Simulation summary

- amorphous In-Zn-O with In:Zn = 5:1, O atom (bonded to 3 In and 1 Zn; 3.04 Å from the defect) at an O vacancy holding two H (charge +2; as one H on metal and a hydroxyl; the missing O was bonded to 2 In and 1 Zn; nearest metals Zn at 1.9 Å, In at 2.3 Å, In at 2.5 Å, Zn at 2.7 Å and In at 3.4 Å): r²SCAN (remark: not checked against measurements; a learned potential made the glass; without the cell's charged background, about 0.2 eV higher per unit of positive charge; with the core hole its sign may differ) O 1s BE shift (initial state only) vs. mean O BE of the defect-free film -0.16 eV, ΔEB(O 1s, initial state) with respect to the same site in the defect-free cell 0.31 eV
- amorphous InGaZnO_x (In/Ga/Zn molar ratio 2/3/1), O atom (neighbours Ga at 1.86 Å (which has 4 O), In at 2.12 Å (6 O), In at 2.30 Å (6 O), Zn at 2.39 Å (5 O)), undefected host, quenched structure no. 4: r²SCAN (remark: not checked against measurements; a learned potential made the glass) O 1s BE shift (initial state only) vs. mean O BE of the defect-free film -0.48 eV
- amorphous In-Ga-Zn oxide (In:Ga:Zn = 3:2:1), O atom (bonded to 1 In, 1 Ga and 1 Zn; 3.02 Å from the defect) at an O vacancy holding one H (charge -1; as H on metal; the missing O was bonded to 2 In, 1 Ga and 1 Zn; nearest metals Ga at 1.6 Å, In at 2.1 Å, In at 2.2 Å, Zn at 2.9 Å and Zn at 3.0 Å): r²SCAN (remark: not checked against measurements; a learned potential made the glass; it may ionize in a larger cell; metals trap two of the electrons, and in HSE06 such forms are almost never as stable as charge +1; without the cell's charged background, about 0.2 eV higher per unit of positive charge; with the core hole its sign may differ) O 1s BE shift (initial state only) vs. mean O BE of the defect-free film -0.35 eV, ΔEB(O 1s, initial state) with respect to the same site in the defect-free cell -0.43 eV
- amorphous Ga-Zn-O with Ga:Zn = 5:1, O atom (bonded to 2 Ga and 1 Zn; 3.12 Å from the defect) at interstitial H (charge -1; as H on metal; nearest metals Ga at 1.5 Å, Zn at 2.2 Å, Ga at 2.7 Å, Ga at 3.0 Å and Ga at 3.3 Å): r²SCAN (remark: not checked against measurements; a learned potential made the glass; usually not the lowest form at this charge; includes a lasting rearrangement of the glass; without the cell's charged background, about 0.2 eV higher per unit of positive charge; with the core hole its sign may differ) O 1s BE shift (initial state only) vs. mean O BE of the defect-free film -0.46 eV, ΔEB(O 1s, initial state) with respect to the same site in the defect-free cell 0.08 eV
- amorphous In-Zn-O with In:Zn = 1:3, O atom (bonded to 4 In; 3.11 Å from the defect) at interstitial H (charge +1; as a hydroxyl; nearest metals Zn at 2.3 Å, Zn at 2.5 Å, In at 2.8 Å, In at 2.8 Å and In at 3.0 Å): r²SCAN (remark: not checked against measurements; a learned potential made the glass; includes a lasting rearrangement of the glass; without the cell's charged background, about 0.2 eV higher per unit of positive charge; with the core hole its sign may differ) O 1s BE shift (initial state only) vs. mean O BE of the defect-free film -0.12 eV, ΔEB(O 1s, initial state) with respect to the same site in the defect-free cell 0.03 eV
- amorphous In-Zn-O with In:Zn = 2:1, O atom (neighbours In at 2.07 Å (which has 5 O), In at 2.08 Å (6 O), In at 2.14 Å (6 O), Zn at 2.20 Å (5 O)), undefected host, quenched structure no. 8: r²SCAN (remark: not checked against measurements; a learned potential made the glass) O 1s BE shift (initial state only) vs. mean O BE of the defect-free film -0.61 eV
- amorphous InGaZnO_x (In/Ga/Zn molar ratio 3/1/1), O atom (bonded to 2 In and 1 Zn; 1.93 Å from the defect) at an O vacancy holding two H (charge +2; as one H on metal and a hydroxyl; the missing O was bonded to 2 In and 1 Ga; nearest metals Ga at 1.7 Å, In at 2.3 Å, In at 2.9 Å, In at 3.3 Å and Zn at 3.4 Å): r²SCAN (remark: not checked against measurements; a learned potential made the glass; includes a lasting rearrangement of the glass; without the cell's charged background, about 0.2 eV higher per unit of positive charge; with the core hole its sign may differ) O 1s BE shift (initial state only) vs. mean O BE of the defect-free film 0.17 eV, ΔEB(O 1s, initial state) with respect to the same site in the defect-free cell 0.51 eV
- amorphous In-Ga oxide (In:Ga = 1:5), O atom (bonded to 3 Ga; 3.00 Å from the defect) at interstitial H (charge +1; as a hydroxyl; nearest metals Ga at 2.4 Å, Ga at 2.5 Å, Ga at 2.6 Å, Ga at 3.0 Å and Ga at 3.4 Å): r²SCAN (remark: not checked against measurements; a learned potential made the glass; without the cell's charged background, about 0.2 eV higher per unit of positive charge; with the core hole its sign may differ) O 1s BE shift (initial state only) vs. mean O BE of the defect-free film -0.31 eV, ΔEB(O 1s, initial state) with respect to the same site in the defect-free cell 0.09 eV
- amorphous Ga-Zn-O with Ga:Zn = 2:1, O atom (neighbours Zn at 1.87 Å (which has 4 O), Ga at 1.88 Å (5 O), Zn at 1.95 Å (4 O)), undefected host, quenched structure no. 8: r²SCAN (remark: not checked against measurements; a learned potential made the glass) O 1s BE shift (initial state only) vs. mean O BE of the defect-free film -0.59 eV
- amorphous In-Ga-Zn oxide (In:Ga:Zn = 1:4:1), O atom (bonded to 1 In and 2 Ga; to 1 In and 3 Ga without the defect; 2.90 Å from the defect) at an O vacancy holding two H (charge 0; as two H on metals; the missing O was bonded to 1 In, 1 Ga and 1 Zn; nearest metals Ga at 1.7 Å, Zn at 2.1 Å, In at 2.3 Å, Ga at 3.3 Å and Ga at 3.7 Å): r²SCAN (remark: not checked against measurements; a learned potential made the glass; with the core hole its sign may differ) O 1s BE shift (initial state only) vs. mean O BE of the defect-free film 0.20 eV, ΔEB(O 1s, initial state) with respect to the same site in the defect-free cell 0.01 eV
- amorphous In-Ga-Zn oxide (In:Ga:Zn = 1:2:1), O atom (bonded to 1 In, 1 Ga and 1 Zn; 3.60 Å from the defect) at interstitial H (charge +1; as a hydroxyl; nearest metals Ga at 2.4 Å, Ga at 2.5 Å, In at 2.6 Å, Ga at 2.7 Å and In at 3.0 Å): r²SCAN (remark: not checked against measurements; a learned potential made the glass; without the cell's charged background, about 0.2 eV higher per unit of positive charge; with the core hole its sign may differ) O 1s BE shift (initial state only) vs. mean O BE of the defect-free film -0.09 eV, ΔEB(O 1s, initial state) with respect to the same site in the defect-free cell 0.11 eV
- amorphous In-Zn oxide (In:Zn = 1:1), O atom (bonded to 4 In; 3.13 Å from the defect) at an O vacancy with one H 2.2 Å away (charge -1; as H on metal; the missing O was bonded to 2 In and 1 Zn; the metals nearest to the vacant site are Zn at 1.7 Å, In at 1.7 Å, In at 1.9 Å, Zn at 3.1 Å and Zn at 3.5 Å): r²SCAN (remark: not checked against measurements; a learned potential made the glass; it may ionize in a larger cell; metals trap two of the electrons, and in HSE06 such forms are almost never as stable as charge +1; without the cell's charged background, about 0.2 eV higher per unit of positive charge; with the core hole its sign may differ) O 1s BE shift (initial state only) vs. mean O BE of the defect-free film -0.10 eV, ΔEB(O 1s, initial state) with respect to the same site in the defect-free cell -0.15 eV